{"formula": "SO2⁺ + OH⁻ channel in the electron-impact ion-pair dissociation of gas-phase SO2(OH)", "xc": "B2GP-PLYP-D3(BJ)//ωB97X-D3(BJ)", "remark": "not checked against measurements", "thermochemical threshold energy at 0 K [eV]": 11.58}
{"formula": "the reaction CHCHCCHCHO* + O* → CHCHCCHCO* + OH* on Cu(111)", "xc": "RPBE//rev-vdW-DF2", "remark": "not checked against measurements", "reaction energy (each species adsorbed separately) [eV]": -0.06}
{"formula": "clean (100) surface of TiN", "case": "reaction MoCl5 → MoCl4* + Cl* at a full inhibitor layer of butylphosphonic acid (bound by BuPO3H2 → PC4H10O3* + ½ H2; 5.6 per nm²), less one molecule per cell,, A = 1.78 nm², P = 10 Pa", "xc": "transition-state theory on optB88-vdW//r²SCAN+rVV10", "remark": "not checked against measurements; a product has no bond to the surface, and might desorb; an unconfirmed saddle; each molecule is taken to wait as the bound ion; with estimated vibrations", "log10 of the reverse rate constant in s⁻¹ (400 °C)": 5.3}
{"formula": "amorphous indium gallium zinc oxide with an atomic ratio of In:Ga:Zn = 1:4:1", "case": "Ga atom (bonded to 5 O; 2.39 Å from the defect) at an O vacancy holding one H (charge -1; as H on metal; the missing O was bonded to 3 Ga; nearest metals Ga at 1.8 Å, Ga at 2.2 Å, Ga at 2.4 Å, Ga at 2.8 Å and Zn at 3.2 Å)", "xc": "r²SCAN", "remark": "not checked against measurements; a learned potential made the glass; it may ionize in a larger cell; metals trap two of the electrons, and in HSE06 such forms are almost never as stable as charge +1; without the cell's charged background, about 0.2 eV higher per unit of positive charge; with the core hole its sign may differ", "initial-state Ga 1s binding-energy shift (relative to its element's mean in the defect-free film) [eV]": 0.14, "initial-state Ga 1s binding-energy shift (relative to the same atom without the defect) [eV]": 0.10}
{"formula": "single Sb-for-Al substitution in the surface plane of RhAl(110) with mixed Al/Rh termination", "xc": "RPBE on rescaled rev-vdW-DF2 geometries", "remark": "the same calculation in rev-vdW-DF2 missed its lab check on pure metals", "substitution energy (Sb taken from gaseous SbH3 minus 3/2 H2, Al returned to solid Al) [eV]": -1.05, "segregation energy (from the like site 4.3 Å deep, negative if this site is favored) [eV]": -2.80}
{"formula": "a-Si3N4 with 4.3 NH2/nm² and 4.3 NH/nm²", "case": "MoCl5 adsorbed on a full inhibitor layer of methanesulfonic acid (bound by MeSO3H + NH2* → CH3SO3* + NH3; 3.4 per nm²), less one molecule per cell,, 1.16 nm² surface unit cell", "xc": "rev-vdW-DF2//r²SCAN+rVV10", "remark": "not checked against measurements; one patch of a glass that a learned potential made; the slab has a lower form", "molecular adsorption energy (negative if bound) [eV]": -0.91}
{"formula": "the gas-phase reaction NbOI3 → NbOI2 + I", "xc": "a collision-limit estimate on CCSD(T)//PBE0-D3(BJ)", "remark": "not checked against measurements", "log10 of an upper bound on the high-pressure rate constant in s⁻¹ (200 °C)": -14.9, "log10 of an upper bound on the high-pressure rate constant in s⁻¹ (300 °C)": -9.2, "log10 of an upper bound on the high-pressure rate constant in s⁻¹ (400 °C)": -5.3}
{"formula": "a-Ta2O5 with an OH site density of 4.7 sites/nm²", "case": "reaction pyridine → C5H5N(H)* (in which the surface's O-H bond parts, with what it took from the surface in brackets), A = 1.27 nm², P = 10 Pa", "xc": "transition-state theory on ωB97M-V//r²SCAN+rVV10", "remark": "r2SCAN+rVV10 missed its lab check on sticking probabilities; from a constrained structure, not a true saddle; one patch of a glass that a learned potential made; the slab has a lower form; with estimated vibrations", "Arrhenius activation energy of the reaction from the adsorbed state (250 °C) [eV]": 0.43, "log10 of the rate constant of the reaction from the adsorbed state in s⁻¹ (250 °C)": 8.2, "log10 of the forward rate per site in s⁻¹, ignoring the reverse reaction (250 °C)": 4.4}